Simulation summary

At the DFT (r2SCAN) level, niobium-doped SnO2 (P42/mnm) with [Nb_Sn] = 8.6×10²⁰ cm⁻³ (3.12% of that sublattice) (without spin-orbit coupling, periodic arrangement of neutral dopant atoms, undoped bulk r2SCAN cell dimensions) (remark: not checked against measurements; its carriers are neither clearly free nor bound) shows a mean energy of the lowest majority-spin Nb d level in the conduction band (above the valence band edge) of 2.57 eV, a bottom of the lowest majority-spin Nb d level in the conduction band (above the valence band edge) of 2.49 eV, a top of the lowest majority-spin Nb d level in the conduction band (above the valence band edge) of 2.61 eV, an occupation of the lowest majority-spin Nb d state in the CB of 57 % and a share on Nb of the lowest majority-spin Nb d level in the conduction band of 65 %.
According to TASK on r2SCAN geometries, SnO2 (P42/mnm) with a substitutional niobium concentration of 1.7×10²¹ cm⁻³ (6.25% of the tin positions) (without spin-orbit coupling, periodic arrangement of neutral dopant atoms, undoped bulk r2SCAN cell dimensions) (remark: not checked against measurements; dopant states pin the Fermi level, so the carrier count is an estimate) has a mean energy of the lowest majority-spin Nb d level in the conduction band (above the valence band edge) of 3.11 eV, a bottom of the lowest majority-spin Nb d level in the conduction band (above the valence band edge) of 3.01 eV, a top of the lowest majority-spin Nb d level in the conduction band (above the valence band edge) of 3.16 eV, an occupation of the lowest majority-spin Nb d state in the CB of 95 % and a share on Nb of the lowest majority-spin Nb d level in the conduction band of 76 %.